Calculated properties

tetragonal ThNi2Si2 [#139] was studied in r²SCAN, where its average Bader volume per Th atom equals 20.5 Å³, its average Bader volume per Ni atom equals 13.6 Å³ and its average Bader volume per Si atom equals 15.6 Å³.
Within r2SCAN+rVV10, C11H11NO2 [P21] is found to have an average Bader volume per C atom of 9.2 Å³, an average Bader volume per H atom of 6.0 Å³, an average Bader volume per O atom of 18.4 Å³ and an average Bader volume per N atom of 14.6 Å³.
Within r²SCAN, Mo6Cr7 [R-3m] is found to have an average Bader volume per Mo atom of 15.7 Å³ and an average Bader volume per Cr atom of 11.5 Å³.
Within r²SCAN, orthorhombic Y2Cd3Pb3 [#47] is found to have an average Bader volume per Y atom of 17.6 Å³, an average Bader volume per Cd atom of 25.3 Å³ and an average Bader volume per Pb atom of 31.4 Å³.